Calculated properties

| compound | theory | remark | valence band offset ΔEv (positive if lower in the substrate) [eV] | conduction band offset ΔEc (positive if lower in the substrate) [eV] | experimental value |
|---|---|---|---|---|---|
| trigonal Cs₂PtC₂(10-10)/cubic BaF₂(111) stack | r²SCAN+rVV10 with HSE06 band edges | - | 6.72 | -0.597 | - |
| rhombohedral KNdTe₂(10-14)/cubic BP(110) stack | r²SCAN+rVV10 with HSE06 band edges | 4f levels left out | 0.233 | -0.128 | - |
| monoclinic HfS₃(001)/SiO₂(001) [P4₁2₁2] stack, fit 2 | r²SCAN+rVV10 with HSE06 band edges | - | 2.45 | -3.17 | - |
| cubic MgS(100)/cubic Si(100) stack, fit 3 | r²SCAN+rVV10 with HSE06 band edges | - | -2.39 | 0.325 | - |
| trigonal CaI₂(0001)/orthorhombic YF₃(101) stack | r²SCAN+rVV10 with HSE06 band edges | - | 3.98 | -2.05 | - |
| cubic Rb₂O(111)/triclinic In₄Sn₃O₁₂(001) stack | r²SCAN+rVV10 with HSE06 band edges | - | 2.49 | 2.46 | - |
| trigonal HfS₂(0001)/trigonal CaMg₂Bi₂(0001) stack | r²SCAN+rVV10 with HSE06 band edges | - | -2.05 | -0.775 | - |
| trigonal CaMg₂Sb₂(0001)/TiO₂(101) [P4₂/mnm] stack, fit 3 | r²SCAN+rVV10 with HSE06 band edges | - | 3.06 | 0.859 | - |
| cubic SrTiO₃(100)/cubic GaAs(100) stack, fit 2 | r²SCAN+rVV10 with HSE06 band edges | - | -2.67 | -0.643 | the interface of GaAs with SrTiO3: valence band offset = 2.5 eV (GaAs's edge is the higher, film, oxide grown by MBE, XPS), conduction band offset = 0.6 eV (in size, film, MBE oxide, XPS) |
| Pmc21 ScAlN2(010) [wurtzite (10-10)] on P21/c TaON(100) | r²SCAN+rVV10 with HSE06 band edges | - | 2.21 | 3.34 | - |
| tetragonal CuBS₂(103)/tetragonal SnO₂(101) stack | r²SCAN+rVV10 with HSE06 band edges | - | 1.92 | 1.81 | - |
| hexagonal AgAlO₂(10-10)/tetragonal CuInS₂(101) stack | r²SCAN+rVV10 with HSE06 band edges | - | -1.53 | 0.162 | - |
| Fm-3m KCl(110) on Pnnm InS(100) | r²SCAN+rVV10 with HSE06 band edges | - | -1.61 | 3.10 | - |
| hexagonal AlN(11-20)/orthorhombic BiTaO₄(010) stack | r²SCAN+rVV10 with HSE06 band edges | - | 1.15 | 2.58 | - |
| cubic Cs₂ZrCl₆(110)/cubic GaSb(110) stack | r²SCAN+rVV10 with HSE06 band edges | - | -3.63 | 0.682 | - |
| P213 RuSi(100) on P-3m1 La2O3(0001) | r²SCAN+rVV10 with HSE06 band edges | - | 2.78 | -1.79 | - |